Computed values

monoclinic Sr3Pd3Al (C2/m)
functional: r2SCAN
resistivity times mean free path along worst axis: 37.5 ×10⁻¹⁶ Ω m²

tetragonal Ca2Pd4GeSb3 (P-4m2)
functional: r2SCAN
resistivity times mean free path along worst axis: 18.7 ×10⁻¹⁶ Ω m²

tetragonal Sc3Pd2 (P4/mmm)
functional: r2SCAN
resistivity times mean free path along worst axis: 120 ×10⁻¹⁶ Ω m²

Ca2Pt4GaSn3 (P-4m2)
functional: r2SCAN
resistivity times mean free path along worst axis: 48.5 ×10⁻¹⁶ Ω m²